DFT results

formula & case & functional & remark & peak cross-section of the O K-edge absorption (1st of 3 peaks) [Mb] & peak cross-section of the O K-edge absorption (2nd of 3 peaks) [Mb] & peak cross-section of the O K-edge absorption (3rd of 3 peaks) [Mb] \\
\hline
amorphous InGaZnO4 & O atom (neighbours Ga at 1.91 Å (which has 5 O), Zn at 2.01 Å (5 O), In at 2.08 Å (4 O); 2.61 Å from the defect) at an O vacancy (charge 0; the missing O was bonded to 2 In, 1 Ga and 1 Zn; nearest metals In at 1.8 Å, Zn at 1.9 Å, Ga at 2.2 Å, In at 2.7 Å and Zn at 3.2 Å), 1 eV broadening, energy scale calibrated to ZnO's measured peak & LAK with a full core hole on r2SCAN geometries & not checked against measurements; a learned potential made the glass & 1.03 & 0.61 & 0.37 \\